Calculations on Ba$_{12}$TiO$_{8}$(O$_{2}$)$_{6}$ (I4/mmm) with HSE yield a calculated E$_{g}$^dir of 3.20 eV and a bandgap calculated with spin–orbit coupling (SOC) of 2.84 eV.
Calculations on BiFeBr$_{4}$ (P4/nnc) with HSE yield a calculated E$_{g}$^dir of 3.00 eV and a bandgap calculated with spin–orbit coupling (SOC) of 2.75 eV.
With HSE, we obtain for Na$_{2}$ThCl$_{6}$ (P4$_{2}$/mnm) a calculated E$_{g}$^dir of 6.17 eV.
With HSE06+D3, we obtain for Rb$_{2}$BeZnAs$_{2}$ (Pccm) a calculated E$_{g}$^dir of 1.01 eV, a bandgap calculated with spin–orbit coupling (SOC) of 0.85 eV, a ρ$_{calc}$ of 4.84 g/cm³ and an energy above the lowest-energy combination of other phases of 38 meV atom⁻¹.